First-principles data

At the MS-B86bl level, tetragonal InY5Se4 in I4/m, #87 shows a calculated E_g of 0.00 eV.
At the DFT-PBEsol level, a neutral vacancy on the La sublattice (V_{La}) (next to 8 Ge and 8 Pd) in tetragonal Pd4La2Ge3As in P4mm, #99 (30-atom supercell, elemental reference states) shows an E_f of 4.68 eV.
According to DFT-HSE06, monoclinic SnGe2SiS8 in P2, #3 has an arithmetic mean of the Voigt and Reuss shear moduli of 14.49 GPa, a VRH-averaged elastic modulus E of 35.34 GPa, an isotropic Poisson ratio (VRH) of 0.220, a longitudinal sound speed in the polycrystalline material of 3.667 km s⁻¹, a S-wave velocity of the polycrystalline material of 2.198 km s⁻¹ and an elastic Debye temperature θ_D of 246.6 K.
According to OFR2, Ti substituting for Ge in Bi2Ge3O9 in P63/m (1 in 6) has a calculated widest DOS gap near the Fermi level E_F of 3.217 eV and a calculated energy gap between occupied and unoccupied states of 3.217 eV.
At the rev-vdW-DF2 level, a neutral vacancy on the Ge sublattice (V_{Ge}) (site 9 of 14) in rhombohedral ordered Sn0.0625Ge0.875Si0.0625 in R3m, #160 (48-atom host supercell) (remark: doubtful) shows a total magnetic moment per cell of 0.001 Bohr magnetons.
At the r2SCAN+SOC level, the (10-10) rhombohedral Cu5Rh surface in R32, #155 (7.6 Å thick film) (remark: doubtful: it includes the strain energy of another functional's geometry) shows a specific surface energy of 1.93 J m-2.
According to mBEEF, the (11-20) hexagonal cesium vanadium trichloride surface in P6_3/mmc, #194 (14.4 Å thick film) (remark: not the ground state; doubtful: it includes the strain energy of another functional's geometry) has a specific surface energy of 0.22 J m-2.
At the r2SCAN+SOC level, IrCu2Al4 in Cmmm shows a density of states within about 0.4 eV of the Fermi energy of 0.204 states/eV per atom.
According to DFT-r2SCAN, the (100) monoclinic chromium diphosphide surface in C2/m, #12 (14.1 Å thick film) has a mean nearest-neighbour (NN) spacing of 2.302 Å, a distance between the top and bottom atomic planes of the slab of 12.46 Å and a separation of the closest pair of atoms of 2.191 Å.
According to DFT-r2SCAN, Ti2RuAl3 in P63/mmc has a density of states within about 0.4 eV of the Fermi energy of 0.822 states/eV per atom.
According to DFT-r2SCAN, Ti6C3S2 in C2/m has a formation enthalpy of -1.23 eV/atom.
At the DFT-r2SCAN level, a neutral O vacancy (site 2 of 3) in Ti3GeO8 in Cmmm (24-atom cell) shows a calculated widest DOS gap near the Fermi level E_F of 2.329 eV and a calculated energy gap between occupied and unoccupied states of 0.000 eV.
According to DFT-HSE06, I substituting for Se in In2GaTe2Se in C2 (1 in 5) has a ΔE_sub of 0.19 eV.
At the DFT-PBEsol level, the (100) orthorhombic Pd2Mo surface in Cmcm, #63 (8.2 Å thick film) shows a specific surface energy of 2.57 J m-2.
According to r2SCAN+rVV10, gamma-manganese tetraphosphide has a calculated widest DOS gap near the Fermi level E_F of 0.771 eV and a calculated energy gap between occupied and unoccupied states of 0.771 eV. In the lab, MnP4 (monoclinic 8-layer (8L), C2/c) shows a band gap of 0.28 eV (single crystal, thermal gap, twice the resistivity activation energy, resistivity vs temperature).
At the DFT (LDA) level, a neutral Se-on-Sn antisite defect (Se_{Sn}) (site 3 of 3) in trigonal Sn3ZrS5Se3 in P3m1, #156 (36-atom host supercell) shows a calculated widest DOS gap near the Fermi level E_F of 0.757 eV and a calculated energy gap between occupied and unoccupied states of 0.757 eV.